We ran r²SCAN on a neutral O-site vacancy (next to 2 Ru) in orthorhombic RuWO₅ (space group Pmma, orthorhombic) (28-atom simulation cell, with respect to the elemental phases) and found that its defect formation enthalpy ΔH_f is 3.7 eV. When a neutral Sn-on-S antisite in cubic Pd₃Sn₂S₂ (space group I2₁3, cubic) (28-atom simulation cell, with respect to the elemental phases) is calculated with PET-OMat-S (machine-learned potential), the defect formation enthalpy ΔH_f is 0.7 eV. When a neutral Ca-on-Ga antisite in tetragonal CaIn₆Ga (space group P4/mmm, tetragonal) (32-atom simulation cell, with respect to the elemental phases) is calculated with HSE (remark: doubtful: it includes the strain energy of another functional's geometry), the defect formation enthalpy ΔH_f is -1.2 eV. We ran GGA-PBEsol on a neutral As-site vacancy (site 3 of 4) in rhombohedral InAl₅As₆ (space group R3, rhombohedral) (24-atom simulation cell, with respect to the elemental phases) (remark: doubtful) and found that its defect formation enthalpy ΔH_f is 4.0 eV. We ran N12 on a neutral Co interstitial defect in 4H-carborundum (72-atom simulation cell, with respect to the elemental phases) (remark: doubtful: it includes the strain energy of another functional's geometry) and found that its defect formation enthalpy ΔH_f is 3.9 eV. We ran GGA-PBEsol on a neutral native Ru interstitial in tetragonal SrCoRuGe₂ (space group I4̄m2, tetragonal) (25-atom simulation cell, with respect to the elemental phases) and found that its defect formation enthalpy ΔH_f is 2.2 eV. We ran HSE on a neutral Se-site vacancy (next to 2 Ge and 1 Pd) in a sheet of PdGeSe₄ (36-atom simulation cell, with respect to the elemental phases) (remark: doubtful: it includes the strain energy of another functional's geometry) and found that its defect formation enthalpy ΔH_f is 0.4 eV. We ran HSE on a neutral La vacancy (8-fold site) in La3Sn4Bi (space group I4/mcm) (32-atom cell, from the pure elements) (remark: doubtful: it includes the strain energy of another functional's geometry) and found that its defect formation enthalpy ΔH_f is 2.6 eV. When a neutral Te-site vacancy (4-fold site) in monoclinic SrScCuTe₃ (space group P2₁/m, monoclinic) (24-atom simulation cell, with respect to the elemental phases) is calculated with HSE (remark: doubtful: it includes the strain energy of another functional's geometry), the defect formation enthalpy ΔH_f is 3.1 eV. We ran r²SCAN on a neutral Ta-on-Fe antisite (site 3 of 3) in trigonal HfTaFe₄ (space group P3̄m1, trigonal) (36-atom simulation cell, with respect to the elemental phases) and found that its defect formation enthalpy ΔH_f is 0.6 eV. When a neutral Al-on-Hf antisite in trigonal Hf₃Au₂CuAl₃ (space group P31m, trigonal) (27-atom simulation cell, with respect to the elemental phases) is calculated with LDA (remark: doubtful: it includes the strain energy of another functional's geometry), the defect formation enthalpy ΔH_f is 0.9 eV. When a neutral Zr vacancy (site 5 of 5) in Zr4CN3 (space group P-1) (32-atom cell, from the pure elements) is calculated with r²SCAN+D3(BJ)-ATM (remark: doubtful: it includes the strain energy of another functional's geometry), the defect formation enthalpy ΔH_f is 3.2 eV. We ran LDA on a neutral Ge vacancy in TiNi6Ge (space group P4/mmm) (32-atom cell, from the pure elements) (remark: doubtful: it includes the strain energy of another functional's geometry) and found that its defect formation enthalpy ΔH_f is 3.3 eV. We ran HSE on a neutral N-site vacancy (site 3 of 6) in trigonal TaW₃Mo₂N₆ (space group P3m1, trigonal) (48-atom simulation cell, with respect to the elemental phases) (remark: doubtful: it includes the strain energy of another functional's geometry) and found that its defect formation enthalpy ΔH_f is 0.9 eV. When a neutral Nb-site vacancy (site 3 of 5) in tetragonal TiNb₁₄Al (space group P4/mmm, tetragonal) (32-atom simulation cell, with respect to the elemental phases) is calculated with HSE (remark: doubtful: it includes the strain energy of another functional's geometry), the defect formation enthalpy ΔH_f is 3.2 eV. When a neutral Al-on-Pt antisite (next to 6 Al and 2 Cu) in tetragonal Pt₂CuAl₃ (space group P4̄m2, tetragonal) (24-atom simulation cell, with respect to the elemental phases) is calculated with PET-OMAD-S (machine-learned potential), the defect formation enthalpy ΔH_f is 2.2 eV. We ran HSE on a neutral P-site vacancy (site 2 of 3) in monoclinic In₆AlP₃As₄ (space group Cm, monoclinic) (42-atom simulation cell, with respect to the elemental phases) (remark: doubtful: it includes the strain energy of another functional's geometry) and found that its defect formation enthalpy ΔH_f is 0.0 eV. We ran OFR2 on a neutral Pt-site vacancy (next to 5 Ni and 7 Pt) in monoclinic Pt₇Ni₅ (space group P2/m, monoclinic) (24-atom host supercell, Pt-rich regime) (remark: doubtful: it includes the strain energy of another functional's geometry) and found that its defect formation enthalpy ΔH_f is 1.5 eV. We ran BEEF-vdW on a neutral Cu-site vacancy (site 1 of 3) in tetragonal Ba₂Cu₄SnSb₃ (space group P4̄m2, tetragonal) (30-atom simulation cell, with respect to the elemental phases) (remark: doubtful: it includes the strain energy of another functional's geometry) and found that its defect formation enthalpy ΔH_f is 0.3 eV. When a neutral P-site vacancy in cubic Ti₄P₃ (space group I4̄3d, cubic) (28-atom host supercell, P-rich regime) is calculated with HSE (remark: doubtful: it includes the strain energy of another functional's geometry), the defect formation enthalpy ΔH_f is 2.9 eV. We ran r²SCAN+rVV10 on a neutral Mg-site vacancy (next to 2 Mg and 6 Zn) in rhombohedral Mg₄Zn₃ (space group R3̄, rhombohedral) (28-atom host supercell, Zn-rich regime) and found that its defect formation enthalpy ΔH_f is 0.2 eV. When a neutral Pt-site vacancy in monoclinic Ru₆Pt (space group C2/m, monoclinic) (35-atom host supercell, Ru-rich regime) is calculated with HSE (remark: doubtful: it includes the strain energy of another functional's geometry), the defect formation enthalpy ΔH_f is 3.7 eV. We ran HSE on a neutral Te-on-Se antisite (site 2 of 4) in a sheet of Hf₂PtSe₄Te₂ (27-atom simulation cell, with respect to the elemental phases) and found that its defect formation enthalpy ΔH_f is 0.7 eV. When a neutral P-site vacancy (site 1 of 2) in triclinic TaWMo₄P₆ (space group P1, triclinic) (36-atom simulation cell, with respect to the elemental phases) is calculated with GGA-PBEsol, the defect formation enthalpy ΔH_f is 3.4 eV.